PBEsol predicts that Na2EuScO4 (R-3m) has a Hubbard-I f-to-conduction-band excitation energy of 6.9 eV.
PBEsol predicts that tetragonal UCoC2 (uranium cobalt carbide) (P4/nmm, no. 129) has a Hubbard-I f-to-conduction-band excitation energy of 2.9 eV.
PBEsol gives orthorhombic YbOBr (Pmmn, no. 59) a Hubbard-I f-to-conduction-band excitation energy of 7.8 eV.
PBEsol gives monoclinic EuTaO4 (europium tantalum oxide) (P2/c, no. 13) a Hubbard-I f-to-conduction-band excitation energy of 8.4 eV.
PBEsol gives rock-salt EuO a Hubbard-I f-to-conduction-band excitation energy of 0.9 eV.
PBEsol gives tetragonal Na5EuO4 (sodium europium oxide) (P-42m, no. 111) a Hubbard-I f-to-conduction-band excitation energy of 7.8 eV.
PBEsol gives monoclinic EuTiO3Cl (C2/m, no. 12) a Hubbard-I f-to-conduction-band excitation energy of 8.5 eV.
PBEsol predicts that C15 YbNi2 has a Hubbard-I f-to-conduction-band excitation energy of 5.3 eV.